tetragonal CdP<sub>2</sub> (cadmium diphosphide) (I4<sub>1</sub>22) by PBEsol → shear modulus (VRH average) 28.12 GPa, aggregate Young's modulus Y (VRH) 72.02 GPa, elastic stiffness c11 65.17 GPa, elastic stiffness c12 46.33 GPa, elastic stiffness c13 41.32 GPa, elastic stiffness c33 116.2 GPa
Ge4STe3 (R-3m) by LDA → shear modulus (VRH average) 47.56 GPa, aggregate Young's modulus Y (VRH) 113.3 GPa, elastic stiffness c11 120.5 GPa, elastic stiffness c12 26.09 GPa, elastic stiffness c13 39.24 GPa, elastic stiffness c33 100.3 GPa
monoclinic As<sub>3</sub>Ga<sub>2</sub>In<sub>3</sub>P<sub>2</sub> (C2) by PBEsol → shear modulus (VRH average) 34.84 GPa, aggregate Young's modulus Y (VRH) 88.75 GPa, Poisson's ratio ν<sub>H</sub> in the Hill approximation 0.274, hardness (Vickers, empirical estimate) 5.261 GPa, polycrystalline longitudinal sound velocity 4.647 km s⁻¹
monoclinic O<sub>7</sub>Si<sub>2</sub>SnZr (C2) by MACE-MPA-0 (machine-learned potential) → shear modulus (VRH average) 56.08 GPa, aggregate Young's modulus Y (VRH) 144.9 GPa, Poisson's ratio ν<sub>H</sub> in the Hill approximation 0.292, polycrystalline longitudinal sound velocity 6.671 km s⁻¹, polycrystalline shear wave velocity 3.614 km s⁻¹, θ<sub>D</sub> from elastic constants 506.8 K
hexagonal BaHIS (P6<sub>3</sub>mc) by PBEsol → shear modulus (VRH average) 6.26 GPa, aggregate Young's modulus Y (VRH) 16.92 GPa, elastic stiffness c11 28.60 GPa, elastic stiffness c12 20.11 GPa, elastic stiffness c13 11.70 GPa
triclinic PSSe<sub>2</sub>Zn (P-1) by MACE-MPA-0+D3(BJ) (machine-learned potential) → shear modulus (VRH average) 20.43 GPa, aggregate Young's modulus Y (VRH) 52.35 GPa, highest zone-center phonon frequency of the computed cell 528.9 cm-1, Poisson's ratio ν<sub>H</sub> in the Hill approximation 0.281
cubic IrPbV (F-43m) by PBEsol → shear modulus (VRH average) 31.74 GPa, aggregate Young's modulus Y (VRH) 89.49 GPa, elastic stiffness c11 223.7 GPa, elastic stiffness c12 136.0 GPa, elastic stiffness c44 25.50 GPa
tetragonal RhW (P4/mmm) by PET-OMAD-S (machine-learned potential) → shear modulus (VRH average) 140.9 GPa, aggregate Young's modulus Y (VRH) 360.7 GPa, elastic stiffness c11 557.7 GPa, elastic stiffness c12 86.97 GPa, elastic stiffness c13 173.8 GPa, elastic stiffness c33 478.4 GPa
hexagonal LaPt<sub>3</sub>Zn<sub>2</sub> (P6/mmm) by SevenNet-0 (machine-learned potential) → shear modulus (VRH average) 36.32 GPa, aggregate Young's modulus Y (VRH) 101.0 GPa, elastic stiffness c11 209.0 GPa, elastic stiffness c12 134.4 GPa, elastic stiffness c13 117.1 GPa, elastic stiffness c33 225.0 GPa
rhombohedral AlAs<sub>3</sub>Ga<sub>3</sub>Sb (R3m) by PET-OMat-S+D3(BJ) (machine-learned potential) → shear modulus (VRH average) 35.95 GPa, aggregate Young's modulus Y (VRH) 90.34 GPa, elastic stiffness c11 116.3 GPa, elastic stiffness c12 37.81 GPa, elastic stiffness c13 30.48 GPa, elastic stiffness c33 126.6 GPa
orthorhombic IrMnNiSn (Pmmm) by MACE-MPA-0 (machine-learned potential) → shear modulus (VRH average) 61.08 GPa, aggregate Young's modulus Y (VRH) 162.9 GPa, Poisson's ratio ν<sub>H</sub> in the Hill approximation 0.334, polycrystalline longitudinal sound velocity 4.550 km s⁻¹, polycrystalline shear wave velocity 2.272 km s⁻¹, θ<sub>D</sub> from elastic constants 308.4 K
GaP (P42/mnm) by r2SCAN → shear modulus (VRH average) 42.27 GPa, aggregate Young's modulus Y (VRH) 108.2 GPa, E − E<sub>ZB</sub> 91.52 meV atom⁻¹, Poisson's ratio ν<sub>H</sub> in the Hill approximation 0.280, hardness (Vickers, empirical estimate) 6.382 GPa [lab value: GaP (F-43m): shear modulus = 56.5 GPa, Young's modulus = 140 GPa, Poisson's ratio = 0.31 (single crystal), Knoop hardness = 9.45 GPa (25 g load, varies by ±1550 MPa with indenter orientation)]
trigonal AgScTe<sub>2</sub> (P-3m1) by PET-OMAD-S (machine-learned potential) → shear modulus (VRH average) 24.36 GPa, aggregate Young's modulus Y (VRH) 64.10 GPa, elastic stiffness c11 90.18 GPa, elastic stiffness c12 39.63 GPa, elastic stiffness c13 44.02 GPa, elastic stiffness c33 85.95 GPa
triclinic Al<sub>2</sub>H<sub>2</sub>SSe (P1) by MACE-MPA-0+D3(BJ) (machine-learned potential) → shear modulus (VRH average) 9.13 GPa, aggregate Young's modulus Y (VRH) 23.58 GPa, highest zone-center phonon frequency of the computed cell 4173 cm-1, Poisson's ratio ν<sub>H</sub> in the Hill approximation 0.291
rhombohedral BGaP<sub>2</sub> (R3m) by PET-MAD-S 1.6+D3(BJ) (machine-learned potential) → shear modulus (VRH average) 82.14 GPa, aggregate Young's modulus Y (VRH) 199.0 GPa, elastic stiffness c11 216.9 GPa, elastic stiffness c12 51.18 GPa, elastic stiffness c13 53.94 GPa, elastic stiffness c33 291.6 GPa
hexagonal AcCsSe<sub>2</sub> (P6<sub>3</sub>/mmc) by SevenNet-l3i5+D3(BJ) (machine-learned potential) → shear modulus (VRH average) 14.23 GPa, aggregate Young's modulus Y (VRH) 36.71 GPa, elastic stiffness c11 46.69 GPa, elastic stiffness c12 21.10 GPa, elastic stiffness c13 20.33 GPa, elastic stiffness c33 45.57 GPa
Ag2CuSbS4 (I-4) by PET-OMAD-S (machine-learned potential) → shear modulus (VRH average) 14.99 GPa, aggregate Young's modulus Y (VRH) 41.73 GPa, elastic stiffness c11 78.58 GPa, elastic stiffness c12 61.57 GPa, elastic stiffness c13 57.20 GPa, elastic stiffness c33 70.75 GPa
CsMgRhCl6 (P312) by PBEsol → shear modulus (VRH average) 8.54 GPa, aggregate Young's modulus Y (VRH) 22.38 GPa, elastic stiffness c11 38.14 GPa, elastic stiffness c12 14.97 GPa, elastic stiffness c13 11.94 GPa
tetragonal GaInNa<sub>2</sub>Se<sub>4</sub> (I-4) by PET-MAD-S 1.6 (machine-learned potential) → shear modulus (VRH average) 8.55 GPa, aggregate Young's modulus Y (VRH) 23.26 GPa, highest zone-center phonon frequency of the computed cell 243.5 cm-1, Poisson's ratio ν<sub>H</sub> in the Hill approximation 0.360, polycrystalline longitudinal sound velocity 3.135 km s⁻¹, polycrystalline shear wave velocity 1.464 km s⁻¹
cubic LiNiSiY (F-43m) by MACE-MPA-0 (machine-learned potential) → shear modulus (VRH average) 57.80 GPa, aggregate Young's modulus Y (VRH) 146.0 GPa, elastic stiffness c11 169.1 GPa, elastic stiffness c12 69.28 GPa, elastic stiffness c44 63.75 GPa, Poisson's ratio ν<sub>H</sub> in the Hill approximation 0.263
triclinic Ag<sub>3</sub>CuIn<sub>2</sub> (P1) by PET-OMat-S (machine-learned potential) → shear modulus (VRH average) 17.06 GPa, aggregate Young's modulus Y (VRH) 47.58 GPa, highest zone-center phonon frequency of the computed cell 160.2 cm-1, enthalpy of mixing ΔH<sub>mix</sub> from the C2/c end members Ag<sub>2</sub>In and Cu<sub>2</sub>In 31.46 meV atom⁻¹, Poisson's ratio ν<sub>H</sub> in the Hill approximation 0.395, polycrystalline longitudinal sound velocity 3.264 km s⁻¹
monoclinic ScNbO<sub>4</sub> (scandium niobate) (C2/m) by PET-OMat-S+D3(BJ) (machine-learned potential) → shear modulus (VRH average) 49.56 GPa, aggregate Young's modulus Y (VRH) 134.3 GPa, Poisson's ratio ν<sub>H</sub> in the Hill approximation 0.355, polycrystalline longitudinal sound velocity 7.423 km s⁻¹, polycrystalline shear wave velocity 3.523 km s⁻¹, θ<sub>D</sub> from elastic constants 489.7 K
Lu4SiGe3O14 (R-3m) by MACE-MPA-0 (machine-learned potential) → shear modulus (VRH average) 114.9 GPa, aggregate Young's modulus Y (VRH) 291.0 GPa, elastic stiffness c11 353.4 GPa, elastic stiffness c12 128.7 GPa, elastic stiffness c13 132.3 GPa, elastic stiffness c33 372.7 GPa
hexagonal AsAuCa (P6<sub>3</sub>mc) by r2SCAN (remark: doubtful) → shear modulus (VRH average) 32.26 GPa, aggregate Young's modulus Y (VRH) 83.75 GPa, elastic stiffness c11 158.4 GPa, elastic stiffness c12 89.19 GPa, elastic stiffness c13 25.78 GPa, elastic stiffness c33 83.98 GPa
cubic Co<sub>2</sub>GeSn<sub>3</sub> (Pn-3m) by SevenNet-0 (machine-learned potential) → shear modulus (VRH average) 19.64 GPa, aggregate Young's modulus Y (VRH) 55.37 GPa, highest zone-center phonon frequency of the computed cell 185.5 cm-1, enthalpy of mixing ΔH<sub>mix</sub> from the Fm-3m end members CoSn<sub>2</sub> and CoGe<sub>2</sub> 30.73 meV atom⁻¹, Poisson's ratio ν<sub>H</sub> in the Hill approximation 0.410, polycrystalline longitudinal sound velocity 4.019 km s⁻¹
Ti2NbZn (I4/mmm) by PET-OMat-S (machine-learned potential) → shear modulus (VRH average) 54.39 GPa, aggregate Young's modulus Y (VRH) 142.4 GPa, elastic stiffness c11 169.7 GPa, elastic stiffness c12 114.3 GPa, elastic stiffness c13 86.99 GPa, elastic stiffness c33 201.1 GPa
BeCdHg3S5 (R3m) by PBEsol → shear modulus (VRH average) 15.68 GPa, aggregate Young's modulus Y (VRH) 43.42 GPa, elastic stiffness c11 76.46 GPa, elastic stiffness c12 50.17 GPa, elastic stiffness c13 50.58 GPa, elastic stiffness c33 123.3 GPa
cubic Ba<sub>4</sub>Po<sub>3</sub>S (Pm-3m) by PET-MAD-S 1.6 (machine-learned potential) → shear modulus (VRH average) 18.34 GPa, aggregate Young's modulus Y (VRH) 45.93 GPa, elastic stiffness c11 72.83 GPa, elastic stiffness c12 9.95 GPa, elastic stiffness c44 12.58 GPa, Poisson's ratio ν<sub>H</sub> in the Hill approximation 0.252
Al5N2P2As (R3m) by PET-OMat-S (machine-learned potential) → shear modulus (VRH average) 41.07 GPa, aggregate Young's modulus Y (VRH) 107.7 GPa, elastic stiffness c11 137.9 GPa, elastic stiffness c12 64.13 GPa, elastic stiffness c13 61.22 GPa, elastic stiffness c33 227.0 GPa
Mg3SnS4 (P4/mmm) by PET-OMAD-S (machine-learned potential) → shear modulus (VRH average) 40.28 GPa, aggregate Young's modulus Y (VRH) 101.0 GPa, elastic stiffness c11 118.0 GPa, elastic stiffness c12 50.71 GPa, elastic stiffness c13 32.73 GPa, elastic stiffness c33 145.3 GPa
orthorhombic CuP<sub>3</sub>Si<sub>2</sub> (Imm2) by PBEsol → shear modulus (VRH average) 56.07 GPa, aggregate Young's modulus Y (VRH) 142.8 GPa, Poisson's ratio ν<sub>H</sub> in the Hill approximation 0.273, polycrystalline longitudinal sound velocity 7.348 km s⁻¹, polycrystalline shear wave velocity 4.107 km s⁻¹, θ<sub>D</sub> from elastic constants 522.3 K
tetragonal BrCl<sub>3</sub>Sr<sub>2</sub> (P-4m2) by r2SCAN → shear modulus (VRH average) 12.71 GPa, aggregate Young's modulus Y (VRH) 34.10 GPa, highest zone-center phonon frequency of the computed cell 192.7 cm-1, enthalpy of mixing ΔH<sub>mix</sub> from the Fm-3m end members SrCl<sub>2</sub> and SrBr<sub>2</sub> 11.71 meV atom⁻¹, Poisson's ratio ν<sub>H</sub> in the Hill approximation 0.342, polycrystalline longitudinal sound velocity 3.970 km s⁻¹